Simulation summary

Within HSE, Li4CuTaO6 (C2) is found to have a calculated band gap of 2.94 eV.
SnPbK2Sb2 (P3m1, No. 156) was studied in HSE, where its calculated band gap equals 0.14 eV.
Within HSE, FrPd2F5 (Imma) is found to have a calculated band gap of 2.68 eV.
V2CuTe4 (Fd-3m, No. 227) was studied in HSE, where its calculated band gap equals 0.00 eV.
Within HSE, Cu2NaRb2Cl6 (C2/m, No. 12) is found to have a calculated band gap of 0.05 eV.
Within HSE, U2La2Se9 (Pmma, No. 51) is found to have a calculated band gap of 0.00 eV.
Within r²SCAN+rVV10, CuTlAsBr6 (C2, No. 5) is found to have a calculated band gap of 0.55 eV.
Within r²SCAN, BaRh(SO4)2 (P-1) is found to have a calculated band gap of 1.74 eV.
Within r²SCAN, ZnNi2Sc (I4/mmm, No. 139) is found to have a calculated band gap of 0.00 eV.
SiS2 (Pna21) was studied in HSE, where its calculated band gap equals 4.18 eV.
AlCaAsO (P63mc, No. 186) was studied in r²SCAN, where its calculated band gap equals 2.54 eV.
Within r²SCAN, MgMnAlS4 (Imma) is found to have a calculated band gap of 0.00 eV.